Simulation summary

Q: What does vdW-DF2 give for H<sub>2</sub>S/Ru(10-10), clean surface (not dissociated, surface concentration 1.09E14 cm-2) (remark: the same calculation in r2SCAN+rVV10 missed its lab check; at best metastable, as a reacted form is lower in r2SCAN+rVV10)?
A: The adsorption energy (negative if bound) is -0.78 eV.

Task: estimate the transition-state theory on rev-vdW-DF2//r²SCAN+rVV10 result for the reaction [C5H4N]* + Hf(OtBu)4 → OtBu* + [C5H4N]Hf(OtBu)3* (Hf(OtBu)4 = tetrakis(tert-butoxo)hafnium) at a full inhibitor layer of pyridine (bound by pyridine → C5H4N* + ½ H2; 4.7 per nm²) on clean (111) facet of Cu (1.48 nm² slab cell, gas phase at 10 Pa) (remark: not checked against measurements; a surface atom is drawn up, over an unknown barrier; from a constrained structure, not a true saddle; the final products' energy is unknown; with estimated vibrations).
Answer: log10 of the net rate per site in s⁻¹, ignoring competing reactions (150 °C) -51.9, log10 of the net rate per site in s⁻¹, ignoring competing reactions (250 °C) -42.9 and log10 of the net rate per site in s⁻¹, ignoring competing reactions (350 °C) -36.7